DFT results

We ran r²SCAN+SOC on the (100) face of LaIrZn [Pnma, #62] (10.6 Å thick layer) and found that its density of states within about 0.2 eV of the Fermi level is 0.551 states/eV per atom. We ran vdW-DF2 on the (0001) face of AuAl [P6_3/mcm, #193] (7.1 Å thick layer) (remark: doubtful) and found that its density of states within about 0.2 eV of the Fermi level is 0.374 states/eV per atom. We ran HISS on a (100) film of Ag2Sn (ca. 7 Å thick, outermost tin exchanged for zirconium) (remark: doubtful) and found that its density of states within about 0.2 eV of the Fermi level is 0.448 states/eV per atom. When a (010) film of Mg3In2Ga (t_film ≈ 14 Å, surface ∥ parent {110}_tet, Al replacing the outermost Ga) is calculated with DFT-PBEsol (remark: doubtful), the density of states within about 0.2 eV of the Fermi level is 0.435 states/eV per atom. We ran DFT (LDA) on the (110) face of Ti3FeN [Cmcm, #63] (8.6 Å thick layer) and found that its density of states within about 0.2 eV of the Fermi level is 0.792 states/eV per atom. We ran WC on the (101) face of Sc5Pd4Al [P4/mmm, #123] (9.7 Å thick layer) and found that its density of states within about 0.2 eV of the Fermi level is 0.800 states/eV per atom. We ran DFT-HSE06 on the (100) surface of Pt2NiZn [I4/mmm] (5.8 Å film) and found that its density of states within about 0.2 eV of the Fermi level is 0.298 states/eV per atom, its spin polarisation near the Fermi level is -20.32 % and its largest spin moment on one atom is 1.533 μB. We ran vdW-DF3-opt2 on MgSc4Ag5 [P4/mmm, #123] and found that its density of states within about 0.2 eV of the Fermi level is 0.798 states/eV per atom. We ran DFT-HSE06 on a (10-10) film of Ti3Nb3GeSi2 (thickness: approx. 12 Å, indexing: ordered cell, substitution: Pb for outermost Si) and found that its density of states within about 0.2 eV of the Fermi level is 0.409 states/eV per atom. We ran DFT-PBEsol on GdScSb [P4/nmm, #129] and found that its density of states within about 0.2 eV of the Fermi level is 0.895 states/eV per atom, its spin polarisation near the Fermi level is -36.81 % and its largest spin moment on one atom is 6.885 μB. When Cu2GeSe2Te [Imm2] is calculated with SCAN+rVV10, the density of states within about 0.2 eV of the Fermi level is 0.058 states/eV per atom. When the (010) surface of TiTaNi2Si2 [Amm2] (7.9 Å film) is calculated with DFT-PBEsol, the density of states within about 0.2 eV of the Fermi level is 0.782 states/eV per atom. We ran TASK on the (001) face of RhIn4 [P4/mmm, #123] (12.0 Å thick layer) (remark: doubtful) and found that its density of states within about 0.2 eV of the Fermi level is 0.396 states/eV per atom. When a (10-10) film of ScZr2Zn6 (approximately 13 Å in thickness, {11-20}-oriented with respect to the parent hexagonal axes) is calculated with DFT-PBEsol, the density of states within about 0.2 eV of the Fermi level is 0.983 states/eV per atom. When the (10-10) surface of Y3PtIn5 [P-62m] (6.4 Å film) is calculated with DFT-r2SCAN (remark: doubtful), the density of states within about 0.2 eV of the Fermi level is 0.844 states/eV per atom. When the (110) face of VMo3 [Fm-3m, #225] (8.7 Å thick layer) is calculated with DFT-r2SCAN (remark: doubtful), the density of states within about 0.2 eV of the Fermi level is 0.728 states/eV per atom. We ran r²SCAN+SOC on the (101) face of Ti2WSi2 [P4/mbm, #127] (10.6 Å thick layer) and found that its density of states within about 0.2 eV of the Fermi level is 0.494 states/eV per atom. We ran DFT-r2SCAN on the (11-20) face of LaScNi2Si2 [P-3m1, #164] (8.2 Å thick layer) and found that its density of states within about 0.2 eV of the Fermi level is 0.537 states/eV per atom. We ran DFT-HSE06 on the (11-20) face of Hf2AsP [P6_3/mmc, #194] (9.2 Å thick layer) and found that its density of states within about 0.2 eV of the Fermi level is 0.319 states/eV per atom. When the (110) face of MnNiN2 [I-42d, #122] (7.5 Å thick layer) is calculated with DFT-r2SCAN, the density of states within about 0.2 eV of the Fermi level is 0.616 states/eV per atom. We ran DFT-r2SCAN on a (001) film of ThC (ca. 8 Å thick, outermost thorium exchanged for niobium) and found that its density of states within about 0.2 eV of the Fermi level is 0.506 states/eV per atom. We ran vdW-DF2 on a (001) film of YIr4Ga6 (ca. 9 Å thick, in the ordered crystal's own setting) and found that its density of states within about 0.2 eV of the Fermi level is 0.539 states/eV per atom. When the (0001) surface of Sc3Rh2 [P-3m1] (16.6 Å film) is calculated with DFT (LDA), the density of states within about 0.2 eV of the Fermi level is 0.774 states/eV per atom. When Zr3SnN [Cmcm, #63] is calculated with DFT-HSE06, the density of states within about 0.2 eV of the Fermi level is 0.341 states/eV per atom.